DFT results

formula, symmetry, functional, result
orthorhombic Li2MnGeO4, Pmn21, r2SCAN+U, Neel temperature 7.0 K; mean field temperature 13 K; Curie Weiss temperature -19 K; magnon bandwidth 1.6 meV; fastest magnon speed 0.96 km/s
monoclinic VB2O4, C2/c, r2SCAN+U, Neel temperature 157 K; mean field temperature 1180 K; Curie Weiss temperature -1200 K; magnon bandwidth 202 meV; fastest magnon speed 68 km/s; slowest magnon speed 10 km/s